Formula	Space group	System	Functional	Result
hexagonal La2O2S	P-3m1	+4.5% biaxial strain in the (0001) plane, other dimensions held	r2SCAN	reciprocal of the direction-averaged inverse hole effective mass 1.906 m_e; E(ε) − E(0) 51.78 meV/atom; mean biaxial stress (tension positive) 8.393 GPa
MgZnO₂	R3̄m, rhombohedral	-	PBEsol	lowest Γ-point phonon frequency excluding acoustic modes (imaginary reported as negative) 163.1 cm^-1